Computed values

At the ωB97M(2)//PBE0-D3(BJ) level, the gas-phase reaction As(OiPr)3 → As(OiPr)2 + OiPr (remark: not checked against measurements) shows a bond-breaking enthalpy at 298 K of 340.5 kJ/mol. According to LAK + Boltzmann transport with a constant mean free path, Ca3Ni7B2 in R-3m (r2SCAN structure) (remark: not checked against measurements) has an orbital magnetoresistance with the field perpendicular to the current (three-axis average, field × mean free path = 100 T nm) of 3.9 %, an orbital magnetoresistance with the field perpendicular to the current (three-axis average, field × mean free path = 1000 T nm) of 120 %, a longitudinal orbital magnetoresistance Δρ/ρ at Bℓ = 100 T nm, averaged over three axes of 2.0 % and a longitudinal orbital magnetoresistance Δρ/ρ at Bℓ = 1000 T nm, averaged over three axes of 33 %. At the rev-vdW-DF2//r²SCAN+rVV10 level, the reaction SiH4(g) + H* → SiH3* + H2(g) (exchange with a surface group; the molecule's Si atom gives one of its own H atoms to the leaving group, and takes the surface's) at a surface Si atom that is rebonded to a step on H-covered Si(001)-2×1 with rebonded SB steps (4.73 nm² cell) (remark: not checked against measurements) shows a barrier height referenced to the adsorbed state of 2.17 eV, a relative energy of the transition state (zero = separated reactants) of 1.96 eV, a reverse reaction barrier relative to the adsorbed product state of 2.23 eV and a ΔE‡_overall, largest rise from any state to a subsequent one, desorption step included of 2.17 eV. At the PBE0-D3(BJ)/SMD//B3LYP-D4 level, Si–O bond breaking mediated by two HF in the SiO2 model compound Si(OH)3-OSiH3 in water (3 further explicit waters, etchant at 1 mol/L, its parts already together, associative path) (remark: this method missed its lab check; the change with temperature is unreliable) shows a log10 of the per-bond transition state theory rate in s⁻¹ at 80 °C with 1 M preformed etchant complex of 2.2. At the scalar-relativistic MP2 level, an isolated system of one neutral beryllium atom and one neutral selenium atom (lowest electronic state found, head-on collision, by centre-of-mass energy) (remark: not checked against measurements) shows a distance of closest approach r0 at E = 1000 eV of 0.3188 Å and a distance of closest approach r0 at E = 3000 eV of 0.1902 Å. At the LDA level, an antiparallel bilayer of CdI2-type PbCl2 on InSe midway between AbbA BaC and AbbA CbA stacking (sites lettered from the bottom, anions in capitals, strained to a common lattice) (remark: not checked against measurements) shows an energy with respect to the AbbA BaC stacking configuration of 19.01 meV per unit cell, a vdW gap d_vdW (atomic plane to atomic plane) of 2.961 Å and a change in electrostatic potential from the bottom vacuum to the top vacuum of 69.1 mV. At the LDA on r²SCAN geometries level, the extrinsic-type stacking fault on the (0001) plane of BN in P63mc, no. 186 (remark: not checked against measurements) shows a fault energy per unit area of -330 mJ/m². According to CCSD(T)//ωB97X-D3(BJ), the gas-phase dissociative ionization e⁻ + ZnCl(OMe) → ZnCl + OCH3⁺ (rearranged) + 2 e⁻ (remark: not checked against measurements) has a thermodynamic threshold energy at 0 K of 10.82 eV. At the r2SCAN level, a Ga atom (bonded to 5 O; 3.41 Å from the defect) at interstitial H (charge -1; as H on metal; nearest metals Zn at 1.6 Å, Zn at 1.8 Å, In at 2.7 Å, In at 2.7 Å and Zn at 3.2 Å) in InGaZnO4 with an amorphous structure (remark: such values missed their lab check; a learned potential made the glass; usually not the lowest form at this charge; includes a lasting rearrangement of the glass; the sign means little, as η is near 1) shows a ⁷¹Ga quadrupole coupling constant (C_Q) of 8.1 MHz and an electric field gradient asymmetry parameter of 1. According to harmonic transition-state theory on RPBE//rev-vdW-DF2, the reaction SiCl3I* → SiCl2I* + Cl* on Si-terminated CoSi2(111) (remark: the reactant is unbound in this method, so this means little) has a log10(kf/s⁻¹) at 200 °C of -1.0, a log10(kf/s⁻¹) at 300 °C of 1.5 and a log10(kf/s⁻¹) at 400 °C of 3.3. According to ωB97M-V/C-PCM//B3LYP-D4, the aqueous reaction HF + H13FSi9 (SMILES F[Si]12[SiH2][SiH]3[SiH2][SiH]([SiH2][SiH]1[SiH2]3)[SiH2]2) → H14F2Si9 (SMILES F[Si]1(F)[SiH2][SiH]2[SiH2][SiH]([SiH3])[SiH2][SiH]1[SiH2]2) (undissociated molecules at 1 mol/L in pure water, no explicit solvent) (remark: checked against only a few measurements) has a ΔG_rxn at 25 °C of -106.4 kJ/mol. At the scalar-relativistic PBE0 level, an isolated pair of neutral K and Hf atoms (lowest electronic state found, spin-unrestricted) (remark: unlike r2SCAN's) shows an excess of α over β electrons at an interatomic distance of 0.4 Å of 1 and an excess of α over β electrons at an interatomic distance of 0.8 Å of 3.